DFT results

[one-shot HSE06 on r2SCAN+rVV10 orbitals and geometries] free-standing (011) slab of polar orthorhombic (Pca21) Hf0.5Zr0.5O2 with 8 cation layers, unpassivated surfaces, -1.5% equibiaxial strain, polar direction c, Hf and Zr ordered in alternate layers (remark: not checked against measurements; it may have no barrier to the lower form; only metastable; the k-mesh can miss a band edge): ionisation potential at the positive polar surface = 5.20 eV, IP on the negative side of the polarization = 7.24 eV, electron affinity χ of the positively poled surface = 1.40 eV, E_vac − E_CBM at the negative polar face = 3.44 eV, calculated energy gap (counting any surface states) = 3.80 eV
[one-shot HSE06 on r2SCAN+rVV10 orbitals and geometries] a free-standing (210) film of 8 cation layers cut from antipolar orthorhombic (Pbca) HfO2, indexed on a 10.0 × 5.2 × 5.0 Å cell, with 3 H2O taken up on each face per 73 Å² cell (remark: this method missed its lab check; sensitive to the arrangement of H; the k-mesh can miss a band edge): bulk-referenced ionization potential (average of the two surfaces) = 7.51 eV